Simulation summary

Au2NiGa (I4/mmm)
functional: DFT-LDA
D(E) averaged from about 0.4 eV below to about 0.4 eV above EF: 0.506 states/eV per atom